Computed values

## CaAu3AlSn (C2/c, monoclinic)
DFT (r2SCAN) results
nearest neighbours (Au–Al): 2.54 Å
nearest neighbours (Au–Sn): 2.74 Å
nearest neighbours (Ca–Au): 3.02 Å